First-principles data

1. RbLiSO (No. 156): revPBE (remark: doubtful: it includes the strain energy of another functional's geometry) ΔE_f -0.87 eV/atom